Within DFT-HSE06, the InTi3S6 (11-20) surface [R-3] (11.6 Å film) (remark: doubtful: it includes the strain energy of another functional's geometry) is found to have a γ_surf of 0.3 J/m^2. La3Ag2NiSn3 [P-62m] was studied in DFT-r2SCAN, where its unit cell dimension a equals 7.840 angstrom, its lattice constant c equals 4.203 angstrom, its mass density equals 7.773 g/cc, its average distance from each atom to its closest neighbor equals 2.954 angstrom and its average nearest-neighbor distance around Sn (CN = 12) equals 3.246 angstrom. Within DFT-r2SCAN, a Hg-for-Tl substitution (Hg_Tl) in TlBr [P6_3/mmc] (1 in 18) is found to have a unit cell dimension a of 4.523 angstrom, a lattice constant c of 8.273 angstrom, an average distance from the dopant site to its 6 nearest neighbors of 3.229 angstrom and a ΔV/V (per-atom volumes) of -1.179 %. Within DFT-r2SCAN, PdPtMg4Ge2 [P-6m2] is found to have a unit cell dimension a of 4.384 angstrom, a lattice constant c of 8.511 angstrom, a mass density of 6.377 g/cc, an average distance from each atom to its closest neighbor of 2.681 angstrom and a shortest interatomic distance of 2.531 angstrom. A 2D sheet of TiHf2S2Se4 [C2/m] (1 layer) was studied in r2SCAN+SOC (remark: doubtful: it includes the strain energy of another functional's geometry), where its E_f equals -1.5 eV per atom. Ta4Mo5 [I4/mmm] was studied in r2SCAN+SOC, where its near-Fermi-level density of states (DOS, window half-width ≈ 0.4 eV) equals 0.657 states/eV per atom. A neutral missing Pt atom (V_Pt) in Pt2CoFe5 [I4/mmm] (32-atom cell) was studied in DFT-PBEsol, where its near-Fermi-level density of states (DOS, window half-width ≈ 0.4 eV) equals 1.159 states/eV per atom, its spin polarization near the Fermi level equals -35.26 %, its net spin magnetic moment per cell equals 61.93 Bohr magnetons and its largest on-site spin moment equals 2.703 Bohr magnetons. Within DFT-r2SCAN, the (100) surface of Y4SiSe3 [I4/mmm] (14.3 Å film) is found to have an average distance from each atom to its closest neighbor of 2.827 angstrom, a distance between the top and bottom atomic planes of the slab of 11.92 angstrom and a shortest interatomic distance of 2.722 angstrom.